IrPdAs [P4/nmm, tetragonal] was studied in r²SCAN, where its permittivity at 633 nm (ε1) equals 3.3 and its permittivity at 633 nm (ε2) equals 33.
MgZr₃C [Cmcm, orthorhombic] was studied in r²SCAN, where its mean Bader basin volume (Mg) equals 12.2 Å³, its mean Bader basin volume (Zr) equals 22.6 Å³ and its mean Bader basin volume (C) equals 17.0 Å³.
Within r²SCAN, Zr₃SnO₈ [I4̄2m, tetragonal] is found to have a mean Bader charge (Zr) of 2.71 e, a mean Bader charge (Sn) of 2.55 e and a mean Bader charge (O) of -1.33 e.
BiSb₅ [Cc, monoclinic] was studied in r2SCAN+rVV10, where its elastic constant (C11) equals 94.2 GPa, its elastic constant (C12) equals 27.7 GPa, its elastic constant (C13) equals 22.5 GPa, its elastic constant (C22) equals 92.8 GPa, its elastic constant (C23) equals 23.3 GPa and its elastic constant (C33) equals 37.2 GPa.